DFT results

formula  symmetry  functional  result
Li2EuSiSe4  I-42m  r²SCAN  volume 23.2 Å³ per atom
monoclinic Gd2Te4O11  C2/c  r²SCAN  shear modulus 39.0 GPa; Young's modulus 95.9 GPa; Poisson ratio 0.23; density 6.56 g/cm³; hydrostatic bulk modulus 53.3 GPa; universal anisotropy index 1.1